Computed values

crystal  space group  case  method  result
Pb7CuTi15NbO40  #8  -  r²SCANh  calculated band gap E_g 2.59 eV
Be4PaN4  I41/amd  -  HSE06  calculated band gap E_g 0.57 eV
manganese aluminum carbide (Mn2AlC)  #194  -  r2SCAN  density ρ 5.47 g/cm³; decomposition energy (negative if stable) -6 meV/atom; energy of cohesion 4.62 eV per atom; N(E_F) 0.33 per eV per atom
InTe-II  -  neutral tellurium monovacancy (VTe)  r²SCAN+rVV10  M_tot(with vacancy) − M_tot(pristine) 0.00 μ_B